{"formula": "Re2Al", "sg": "#139", "case": "at stoichiometry", "xc": "RPBE + transition-state theory with an assumed prefactor", "remark": "the same calculation in r2SCAN missed its lab check on diffusion in compounds; the path's top is no true saddle, so the barrier is a little low; a lower path may exist", "local Arrhenius slope −kB ∂ln D/∂(1/T) at 300 °C for net-transport, non-tracer D of Re within the basal plane [eV]": 4.34, "base-10 logarithm of the in-plane (basal) diffusion coefficient of Re for net transport rather than tracer motion, in cm²/s, at 100 °C": -59.2, "base-10 logarithm of the in-plane (basal) diffusion coefficient of Re for net transport rather than tracer motion, in cm²/s, at 300 °C": -38.7, "base-10 logarithm of the in-plane (basal) diffusion coefficient of Re for net transport rather than tracer motion, in cm²/s, at 400 °C": -33.1}
{"formula": "parallel bilayer of InSe with its upper layer shifted 1/6 of the cell's long diagonal from AbbA AbbA stacking", "case": "at -1% biaxial strain, sites lettered from the bottom, anions in capitals, AbbA BccB is at 1/3", "xc": "r²SCAN+rVV10", "remark": "not checked against measurements", "ΔE_stack w.r.t. AbbA BccB [meV per unit cell]": 51.79, "interlayer gap Δz between the interfacial atomic planes [angstrom]": 3.559, "potential step ΔV (upper minus lower vacuum) [mV]": -0.1}
{"formula": "gas-phase reaction BiMe2(nPr) → BiMe2 + nPr", "xc": "ωB97M(2)//PBE0-D3(BJ)", "remark": "not checked against measurements", "BDE_298 [kJ/mol]": 209.0}
{"formula": "bare Mo(110)", "case": "C atom (bonded to 3 H and C; one of 2 alike) of intact adsorbed iPrOH, coverage 0.89 per nm²", "xc": "RPBE ΔSCF on r²SCAN+rVV10 geometries", "remark": "the hole is probably overscreened in this small cell", "C 1s core-electron binding energy (CEBE) from EF on a scale anchored to one measured line [eV]": 285.57}
{"formula": "a-InGaZnO4 cooled at a rate of 3 × 10¹² K/s", "case": "O atom (bonded to 1 In, 1 Ga and 1 Zn; 2.82 Å from the defect) at an O vacancy holding one H (charge +1; as H on metal; the missing O was bonded to 3 In; nearest metals In at 2.1 Å, In at 2.1 Å, In at 2.2 Å, Zn at 2.9 Å and Ga at 3.4 Å)", "xc": "LAK on r²SCAN geometries", "remark": "such values missed their lab check; a learned potential made the glass", "electric quadrupole coupling constant C_Q of the O-17 nucleus [MHz]": 4.92}
{"formula": "bare monoclinic WO3(001)", "case": "ordered monolayer of the amine C8H19N (R-NH2 → RNH2*, R = octyl), 1.84 molecules per nm², 1 per cell", "xc": "r²SCAN+rVV10 on rev-vdW-DF2 geometries", "remark": "not checked against measurements", "reaction energy per molecule relative to the uncoated surface and gas-phase molecules (negative = favorable) [eV]": -2.23}
{"formula": "aqueous cleavage of the Si-Cl bond of Si(OSiH3)3-Cl (a cluster model of SiO2 with leftover Cl) by water (helped by HF)", "case": "plus 3 explicit H2O, etchant conc. 1 M, proceeding directly with no adduct on a path other than the lowest found", "xc": "r²SCAN-D4/SMD//B3LYP-D4", "remark": "this method missed its lab check", "Gibbs free energy barrier at 25 °C (largest rise from the reactants or any preceding minimum) [kJ/mol]": 60.8}
{"formula": "the gas-phase reaction Pb(NMe2)3 → Pb(NMe2)2 + NMe2", "xc": "ωB97M(2)//PBE0-D3(BJ)", "remark": "not checked against measurements", "BDE_298 [kJ/mol]": 55.9}